First-principles data

r²SCAN predicts that an O atom (bonded to 2 In and 2 Zn at 1.98 to 2.24 Å) in amorphous InGaZnO4 of low density (5.24 g/cm³) (defect-free, quenched sample 7) (remark: such values missed their lab check; a learned potential made the glass) has a C_Q(¹⁷O) of 1.89 MHz and an EFG tensor asymmetry of 0.65.
LAK on r²SCAN geometries gives an O atom (bonded to 2 In, 1 Ga and 1 Zn; 3.04 Å from the defect) at interstitial H (charge -1; as H on metal; nearest metals Zn at 1.8 Å, In at 1.9 Å, Zn at 3.0 Å, Zn at 3.1 Å and In at 3.2 Å) in amorphous In-Ga-Zn oxide (In:Ga:Zn = 4:2:3) (remark: such values missed their lab check; a learned potential made the glass; usually not the lowest form at this charge) a C_Q(¹⁷O) of 2.44 MHz.
LAK on r²SCAN geometries predicts that an O atom (bonded to 1 In, 2 Ga and 1 Zn at 1.88 to 2.56 Å) in In-Ga-Zn oxide (amorphous, 2:1:1 metal atomic ratio) (defect-free, melt-quenched sample 4) (remark: such values missed their lab check; a learned potential made the glass) has a C_Q(¹⁷O) of -2.69 MHz.